When a bilayer of α-In2Se3 (fourfold side up) on α-In2Se3 (fourfold side down) with its upper layer shifted 1/6 of the cell's long diagonal from AbBcA AcBbA stacking (at +4% biaxial strain, sites lettered from the bottom, anions in capitals, AbBcA BaCcB is at 1/3) is calculated with r2SCAN+rVV10 (remark: not checked against measurements), the energy relative to AbBcA BaCcB stacking is 75.99 meV per unit cell, the interlayer spacing between the facing atomic planes is 3.325 Å and the electrostatic potential step (vacuum above minus below) is 24.3 mV.